First-principles data

MnRu3 in P63/mmc / OFR2 / density ρ 11.50 g cm⁻³ / electronic density of states at the Fermi level N(EF) 1.05 per eV per atom